Simulation summary

Li6BeSiN4 (I-4) by DFT (r2SCAN) → bulk modulus 120 GPa